{"formula": "OH-terminated amorphous SiO2 (4.1 OH nm⁻²)", "case": "reaction O-[C4H12NSi]* + HfCp2Cl2 → O-Hf(C5H5)2Cl* + [C4H12NSi]Cl (HfCp2Cl2 = dichlorobis(cyclopentadienyl)hafnium) at a full inhibitor layer of bis(dimethylamino)dimethylsilane (bound by SiMe2(NMe2)2 + H* → SiC4H12N* + C2H7N; 2.1 per nm²), less one molecule per cell,, 1.45 nm² surface unit cell", "xc": "rev-vdW-DF2//r2SCAN+rVV10", "remark": "not checked against measurements; a spectator ligand has slipped on or left its metal; one patch of a glass that a learned potential made; the reference layer relaxed to a lower form; the slab has a lower form", "transition-state energy (relative to the separated reactants) [eV]": 2.15, "activation barrier (from the adsorbed state) [eV]": 2.96}
{"formula": "amorphous Si3N4 with 4.3 NH2 and 4.3 NH per nm²", "case": "reaction Ru(chd)(CO)3 → Ru(chd)(CO)2* + CO (Ru(chd)(CO)3 = tricarbonyl(1,3-cyclohexadiene)ruthenium) at a full inhibitor layer of acetylacetone (enol) (bound by Hacac + NH2* → C5H7O2* + NH3; 3.4 per nm²), less one molecule per cell,, 1.16 nm² cell", "xc": "optB88-vdW//r2SCAN+rVV10", "remark": "not checked against measurements; a lower path may exist; from a constrained structure, not a true saddle; its edge-sharing tetrahedra may be unusually reactive; one patch of a glass that a learned potential made; the slab has a lower form", "transition-state energy (relative to the separated reactants) [eV]": 1.32, "activation barrier (from the adsorbed state) [eV]": 2.30, "shift of the transition-state energy by the inhibitor (inhibited less uninhibited surface, each at its best site) [eV]": 0.68}